{"compound": "trigonal SnZrSe3Te", "space_group": "P3m1, No. 156", "system": "with the lattice vectors of ZrPtSe3Te", "method": "DFT (LDA)", "near-Fermi-level density of states (DOS, window half-width ≈ 0.2 eV) [states/eV per atom]": 0.264}
{"compound": "orthorhombic Cd3Mg2S4Se", "space_group": "Imm2, No. 44", "system": "with the lattice vectors of Mg2Zn3S4Se", "method": "DFT-r2SCAN", "calculated Eg^dir [eV]": 2.608}